Sr5Cu3 (I4/mcm, No. 140)
functional: r2SCAN
lightness in the CIE L*a*b* color space: 83
CIELAB a* (+ red, − green): -1
b*: 9
colour coordinate C* (CIELAB): 9

Ba2Mg3AlSn4 (P-4m2, No. 115)
functional: r2SCAN
DOS(EF): 0.19 per eV per atom

K3Hg2ZnF9 (P-3m1)
functional: r2SCAN
electron effective mass in the ab plane: 0.43 m_e
electron effective mass along [001]: 0.47 m_e

LaYSn6 (P4/mmm, No. 123)
functional: r2SCAN
number of electrons in occupied 5d states per La atom: 2.4
mean energy of the filled lanthanum 5d states measured from the Fermi level: -3.04 eV
number of electrons in occupied 4f states per La atom: 0.2
mean energy of the filled lanthanum 4f states measured from the Fermi level: -1.21 eV
number of electrons in occupied 4d states per Y atom: 2.2
mean energy of the filled yttrium 4d states measured from the Fermi level: -2.89 eV

TlNpSnCl6 (P-31c, No. 163)
functional: r2SCAN+rVV10
total magnetic moment per atom: 0.0 μ_B/atom

Fe2Pd9Ag (P4/mmm, No. 123)
functional: r2SCAN
total magnetic moment per atom: 0.8 μ_B/atom

BaAgIn2 (R-3m)
functional: r2SCAN
number of electrons in occupied 5p states per In atom: 2.5
mean energy of the filled indium 5p states measured from the Fermi level: -1.92 eV

MoNiPt6 (P4/mmm, No. 123)
functional: r2SCAN
mean Bader atomic volume of molybdenum: 11.9 Å3
mean Bader atomic volume of nickel: 10.3 Å3
mean Bader atomic volume of platinum: 16.0 Å3